First-principles data

monoclinic Au5Zn2 (C2/c, no. 15), (001) face, 7.3 Å film / DFT-PBEsol (remark: doubtful) / density of states within about 0.2 eV of the Fermi level: 0.297 states/eV per atom
cubic LaYAg2 (Fm-3m, no. 225), (110) face, 13.0 Å film / SOGGA (remark: doubtful: it includes the strain energy of another functional's geometry) / surface energy: 1.01 J/m²
tetragonal In3S4 (I41/amd, no. 141), substitutional Cd impurity at the In site (6-fold site), 1 in 12 / DFT-PBEsol / lattice constant a: 7.767 Å / lattice constant c: 10.92 Å / mean distance from the doped site to its 6 nearest neighbours: 2.677 Å / change in volume per atom: -0.656 %
rhombohedral KZn4P3 (R-3m, no. 166) / hybrid DFT (HSE06) / theoretical band gap: 1.20 eV
monoclinic CaGaI3 (C2/m, no. 12) / DFT (r2SCAN) / hole mass (harmonic mean over directions): 0.980 m_e
tetragonal Cd4SnS5 (I4/mmm, no. 139), (100) face, 7.7 Å film / hybrid DFT (HSE06) / theoretical smallest direct gap: 1.195 eV
tetragonal NbVB (I4/mmm, no. 139), (001) face, 19.5 Å film / PET-OMat-S (machine-learned potential) / surface energy: 2.47 J/m²
monoclinic dithallium triselenide (C2/c, no. 15) / DFT (r2SCAN) / shortest distance between two atoms: 2.384 Å
orthorhombic NbW2MoS8 (Pmm2, no. 25), substitutional Ta impurity at the W site (site 2 of 2), 1 in 4 / rev-vdW-DF2 / substitution energy: -0.66 eV
PbHg4Se5 (Imm2) / HISS / mean electron effective mass: 0.57 electron masses
hexagonal Li6AsSb (P-6m2, no. 187), (11-20) face, 11.2 Å film / BLYP (remark: doubtful: it includes the strain energy of another functional's geometry) / surface energy: 0.50 J/m²
triclinic TlInAs2P4Se12 (P1, no. 1) / DFT-PBEsol / volume: 25.4 Å³ per atom